Q: What does optB88-vdW//rev-vdW-DF2 give for the surface reaction MoCl₅* → MoCl₄* + Cl* on silicon-terminated tetragonal MoSi₂(112) precovered with 6.5 CH₃/nm² (supercell area of 1.24 nm²) (remark: the same calculation in rev-vdW-DF2 missed its lab check on clean surfaces' barriers; the surface itself rearranges; includes a transfer of charge that depends on the cell, and is probably overstated; it may split as it lands; the layer has a lower arrangement that the search missed; may include a further rebuilding of the surface)?
A: The Ea from the adsorbed reactant is 0.50 eV.

Q: What does optB88-vdW//rev-vdW-DF2 give for N₂H₄* → NH₂NH* + H* on Cp-precovered Rh(111) (1.3 Cp/nm²) (supercell area of 1.57 nm²) (remark: the same calculation in rev-vdW-DF2 missed its lab check on clean surfaces' barriers)?
A: The Ea from the adsorbed reactant is 0.76 eV and the ETS − E(separately adsorbed products) is 1.15 eV.

Task: estimate the r²SCAN+rVV10//rev-vdW-DF2 result for the reaction MoH2Cp2* → MoH2(cyclo[CCHCHCHCH])(Cp)* + H* on Mo(110) precovered with 11.4 O per nm² (1.75 nm² cell) (remark: the same calculation in rev-vdW-DF2 missed its lab check on clean surfaces' barriers; an adsorbate's ring lies on the surface, and has nearly left its metal; the layer has a lower arrangement that the search missed; the barrier may be far too high, as the path may not begin at the reactant's lowest pose).
Answer: Ea from the adsorbed reactant 1.00 eV

Q: What does RPBE//rev-vdW-DF2 give for the reaction Ir(hfac)(CO)₂* → Ir(CF₃C(O)CC(CF₃)O)(CO)₂* + H* on Ir(211) precovered with 2.2 Si per nm² (1.82 nm² cell, hfac: hexafluoroacetylacetonate)?
A: The Ea from the adsorbed reactant is 1.05 eV and the energy of the activated complex relative to the reactant in the gas phase is 0.24 eV.

Q: What does RPBE//rev-vdW-DF2 give for the surface reaction CH₂NH* → CH₂* + NH* on η2 CuAl(001) (Al/Cu termination, b < c < a setting)?
A: The Ea from the adsorbed reactant is 1.66 eV and the energy of the activated complex relative to the reactant in the gas phase is 0.16 eV.

Task: estimate the optB88-vdW//rev-vdW-DF2 result for the reaction Ni(tmeda)Cl2* → Ni(CH3N(CH3)CH2CHN(CH3)CH3)Cl2* + H* on Al/Ni-terminated NiAl(110) precovered with 21.9 Ni per nm² (1.64 nm² cell, tmeda: tetramethylethylenediamine) (remark: the same calculation in rev-vdW-DF2 missed its lab check on clean surfaces' barriers; the program warned about an electronic state; an adsorbed state may be short-lived; the barrier may be too low, as DFT didn't follow the whole path).
Answer: Ea from the adsorbed reactant 1.34 eV

Task: estimate the r²SCAN+rVV10//rev-vdW-DF2 result for the reaction Si2H6* → 2 SiH3* on Si-terminated tetragonal WSi2(112) precovered with 9.6 CO per nm² (1.24 nm² cell) (remark: the same calculation in rev-vdW-DF2 missed its lab check on clean surfaces' barriers; the surface itself rearranges; the layer rearranges into a lower form than its reference; an adsorbed state may be short-lived; the layer has a lower arrangement that the search missed; the saddle has no imaginary mode on a rigid slab; counts from the reactant's rearranged layer; the top may be too high, as its layer is in a higher form than the reactant's; the search may have missed a lower arrangement of the layer; may include a further rebuilding of the surface; the layer is metastable; DFT didn't follow the whole path).
Answer: Ea from the adsorbed reactant 1.84 eV

Q: What does optB88-vdW//rev-vdW-DF2 give for the splitting of SiFN(CH₃)₂* into N(CH₃)₂* and SiF* on the silicon-terminated (021) face of ZrSi₂ (c the shortest axis, b the longest) (remark: the same calculation in rev-vdW-DF2 missed its lab check)?
A: The Ea from the adsorbed reactant is 0.56 eV.

Q: What does optB88-vdW//rev-vdW-DF2 give for the reaction SiH₃Cl* → SiH₃* + Cl* on Si-terminated NbSi₂(101̄2) precovered with 3.9 N(CH₃)₂ per nm² (supercell area of 1.53 nm²) (remark: the same calculation in rev-vdW-DF2 missed its lab check on clean surfaces' barriers; an adsorbed state may be short-lived; the layer rearranges into a higher form than its reference, and a lower one may exist; only an estimate, as no saddle converged)?
A: The Ea from the adsorbed reactant is 0.52 eV.

Task: estimate the optB88-vdW//rev-vdW-DF2 result for SiCl₄* → SiCl₃* + Cl* on Si-terminated CoSi₂(111) with 3.4 EtCp nm⁻² preadsorbed (supercell area of 1.49 nm²) (remark: the same calculation in rev-vdW-DF2 missed its lab check on clean surfaces' barriers; the layer has a lower arrangement that the search missed; the barrier may be too low, as DFT didn't follow the whole path).
Answer: Ea from the adsorbed reactant 1.58 eV and energy of the activated complex relative to the reactant in the gas phase 1.03 eV

Task: estimate the optB88-vdW//rev-vdW-DF2 result for the surface reaction CH₂N* → CH₂* + N* on aluminum-terminated D023-ZrAl₃(110) (remark: the same calculation in rev-vdW-DF2 missed its lab check).
Answer: Ea from the adsorbed reactant 1.25 eV

Task: estimate the r²SCAN+rVV10//rev-vdW-DF2 result for the reaction CH3N(CH2)NH* → CH3N(CH)NH* + H* on Pt(111) (remark: the same calculation in rev-vdW-DF2 missed its lab check).
Answer: Ea from the adsorbed reactant 0.80 eV

Q: What does r²SCAN+rVV10//rev-vdW-DF2 give for the SiCH₃* → CH₃* + Si* step on the Si-terminated Mo₅Si₃(110) slab (remark: the same calculation in rev-vdW-DF2 missed its lab check; a much lower path may exist)?
A: The Ea from the adsorbed reactant is 1.62 eV.

Task: estimate the r²SCAN+rVV10//rev-vdW-DF2 result for dissociation of adsorbed CH₂CHCH₂ into CH₂CHCH* and H* on Ni-terminated δ-Ni₂Si(100) (lattice parameters b < a < c) bearing 11.5 Si atoms per nm² (supercell area of 1.05 nm²) (remark: the same calculation in rev-vdW-DF2 missed its lab check on clean surfaces' barriers; the surface itself rearranges; the barrier may be too high, as the path starts above the reactants' lowest state).
Answer: Ea from the adsorbed reactant 1.48 eV

Q: What does r²SCAN+rVV10//rev-vdW-DF2 give for the reaction H2* → 2 H* on Al-terminated Al3Ti(110) precovered with 21.4 H per nm² (1.4 nm² cell) (remark: the same calculation in rev-vdW-DF2 missed its lab check on clean surfaces' barriers; the barrier may be too high, as the path starts above the reactants' lowest state; the layer rearranges into a higher form than its reference, and a lower one may exist; DFT didn't follow the whole path)?
A: The Ea from the adsorbed reactant is 1.45 eV and the energy of the activated complex relative to the reactant in the gas phase is 1.38 eV.

Task: estimate the RPBE//rev-vdW-DF2 result for AlClF₂* → AlF₂* + Cl* on the Al-terminated Ni₂Al₃(101̄1) surface.
Answer: Ea from the adsorbed reactant 0.44 eV and energy of the activated complex relative to the reactant in the gas phase -1.57 eV